Calculated properties

Ge2 N10 Ti7 [P-3m1], compare: mixture by LDA → LDA equilibrium volume 9.76 Å^3/atom, LDA formation energy -1.642 eV atom⁻¹
B6 Li1 Si7 [Cmce], compare: mixture by LDA → LDA equilibrium volume 13.38 Å^3/atom, LDA formation energy -0.074 eV atom⁻¹
Cr2SiO5 [I41/amd], compare: mixture by LDA → LDA equilibrium volume 10.33 Å^3/atom, LDA formation energy -2.501 eV atom⁻¹, maximum atomic moment m_max within the LDA 2.14 μB
K4 Li2 Rb1 Te2 [Pnma], compare: mixture by LDA → LDA equilibrium volume 39.97 Å^3/atom, LDA formation energy -0.719 eV atom⁻¹
Al2 Ge1 Ni2 Si1 [Pnma], compare: mixture by LDA → LDA equilibrium volume 13.73 Å^3/atom, LDA formation energy -0.528 eV atom⁻¹
Ge1 K7 O8 P1 [P2_1], compare: mixture by LDA → LDA equilibrium volume 16.48 Å^3/atom, LDA formation energy -2.162 eV atom⁻¹
Mg4 Mo3 O16 W3 [P3m1], compare: mixture by LDA → LDA equilibrium volume 10.65 Å^3/atom, LDA formation energy -2.577 eV atom⁻¹